Simulation summary

Calculations on an O atom (bonded to 4 Zn at 1.89 to 2.00 Å) in amorphous InGaZnO4 (undefected host, quenched structure no. 1) with LAK on r2SCAN geometries (remark: such values missed their lab check; a learned potential made the glass) yield an oxygen-17 quadrupolar coupling C_Q of -2.30 MHz.